Compound & Symmetry & System & Theory & Mean density of states in a window of roughly ±0.4 eV centred on E_F [states/eV per atom] \\
\hline
BaIr2In9 & P6/mmm & In-site Cd (10-fold site), 1 of 18 replaced & HSE06 & 0.178 \\